First-principles data

Calculations on the S–Na complex (SO–NaZn) in zinc(II) oxide (q = +3, point group C1, approximately Cs) with HSE06 at r²SCAN's lattice (remark: further local modes may be missing) yield a mean distance from S to 2 O neighbours (for the defect's S) of 1.611 Å.